First-principles data

[PBEsol on r²SCAN+rVV10 geometries] a free-standing (-111) film of 6 cation layers cut from monoclinic (P21/c) ZrO2, with 2 H2O taken up on each face, doped with 1 Ge for Zr per 44 Å² cell, dopants in the outermost cation layer (remark: the same calculation in r2SCAN+rVV10 missed its lab check): Ge segregation energy relative to the film center, negative when favorable = -0.550 eV per Ge